Task: estimate the PET-MAD-S 1.6 (machine-learned potential) result for 4H-Ag (P63/mmc) (started as P63/mmc).
Answer: energy relative to the fcc structure 3.00 meV/atom

Task: estimate the DFT-r2SCAN result for hexagonal close-packed rhenium (biaxial ε_∥ = -1.2%, (0001) plane).
Answer: density of states within about 0.2 eV of the Fermi level 0.704 states/eV per atom, energy relative to the unstrained cell 11.45 meV/atom and mean in-plane stress, positive in tension -10.64 GPa

Q: What does DFT-PBEsol give for hcp potassium?
A: The density is 0.914 g/cm³.
Experiment gives K (bcc, Im-3m) a density of 0.86 g/cm³.

Q: What does DFT (LDA) give for ordered In0.5Al0.5N (R-3m) (remark: doubtful)?
A: The hole mass (harmonic mean over directions) is 0.702 m_e.